Within PET-OMat-S (machine-learned potential), Pb substituting for Sn in stannite Cu2MnSnSe4 (I-42m) (1 in 4) is found to have a substitutional energy of 0.37 eV. Within r2SCAN+D3(BJ)-ATM, P substituting for S in BeZnS2 (P-4m2) (1 in 16) is found to have a substitutional energy of 2.89 eV.